First-principles data

formula, symmetry, case, method, root-mean-square displacement of Al along one axis at 298 K by PBEsol [Å]
Al9Co2Sr, "P6/mmm, No. 191", element: Al, "PBEsol, harmonic", 0.085